Simulation summary

aq. HO2⁻ oxidation of SiH2(GeH3)-GeH3 (Si-Ge bond, cluster model for SiGe) (3 further explicit waters, etchant at 1 mol/L, multistep oxidation) was studied in ωB97M-V/C-PCM//B3LYP-D4 (remark: this method missed its lab check), where its ΔG of the reactant complex vs. separated reactants (25 °C) equals 30.2 kJ mol⁻¹, its ΔG‡(TS1) vs. separated reactants (Si–O formation, 25 °C) equals 22.6 kJ mol⁻¹, its ΔG of the adduct intermediate with respect to the separate reactants at 25 °C equals 3.2 kJ mol⁻¹, its relative free energy ΔG of transition state 2 (Ge–O formation with rupture of Si–Ge and O–O) at 25 °C with the separated reactants taken as zero equals 48.6 kJ mol⁻¹ and its G_rel of the product complex (25 °C, reference: infinitely separated reactants) equals -417.5 kJ mol⁻¹. Au on Zn's site in wurtzite ZnO in P63mc (charge 0, spin 1/2, about Cs symmetry, nucleus: Zn with 4 O at 1.95 to 2.02 Å, 2.97 Å from the atom with the most spin, mean of 2 alike) was studied in DD-PBE0 on HSE06 geometries, where its eQV_zz/h (⁶⁷Zn) equals 9.95 MHz and its local spin population from Voronoi analysis equals 0.007 electrons. Within PBE0-D3(BJ)//ωB97X-D3(BJ), the gas-phase ion-pair formation e⁻ + NMe2 → MeN=CH2⁺ + H⁻ + e⁻ (parent molecule: dimethylaminyl radical) (remark: not checked against measurements) is found to have a 0 K thermochemical limit for the reaction of 9.80 eV. Hf/C co-substituted wurtzite Al0.67Sc0.33N (4.17% of cation sites Hf, 4.17% of anion sites C) (stress-free, one quasi-random Al30Sc16Hf2C2N46 cell, single domain) was studied in LDA (remark: not checked against measurements), where its stiffness coefficient C11 equals 305 GPa, its stiffness coefficient C12 equals 166 GPa, its stiffness coefficient C13 equals 141 GPa, its stiffness coefficient C33 equals 171 GPa and its stiffness coefficient C44 equals 109 GPa. Within r2SCAN+rVV10, ZnEt2 adsorbed on amorphous SiO2 with 2.1 OSiMe3 and 2.1 OH per nm² (coverage 0.69 per nm², intact) (remark: one small patch, and a learned potential made the glass; the surface is metastable, as it has a lower form) is found to have a deformation energy of the surface of 0.11 eV, a ΔE_def of the adsorbate of 0.05 eV, a ΔE_int of the deformed adsorbate and slab of -1.00 eV and an adsorption energy contribution from nonlocal vdW correlation of -0.47 eV. The N–Zn complex (N_O–Zn_Ga) in IGZO in P2/m (Ga and Zn ordered in rows, charge +3, C1 symmetry, local vibrational mode: the highest of 3) was studied in r²SCAN (remark: its lab check passed, but had no case like this), where its isotopic shift in harmonic frequency on replacing the defect's ¹⁴N with ¹⁵N equals -22.6 cm^-1. Zn on Si's site in NiSi in Pnma was studied in r²SCAN (remark: not checked against measurements), where its solution energy of Zn relative to bulk Zn and bulk Si equals 0.46 eV. Within RPA@PBEsol//r2SCAN+rVV10, EtSH adsorbed on bare anatase TiO2(101) (coverage 0.86 per nm², intact) is found to have an adsorption energy E_ads (negative = exothermic) of -0.87 eV.